Simulation summary

InNaSeS (space group I212121, No. 24) / r2SCAN+rVV10 / electron effective mass m*: 0.27 m₀
NaBeVO4 (space group I-4) / r2SCAN meta-GGA / electron effective mass m*: 5.10 m₀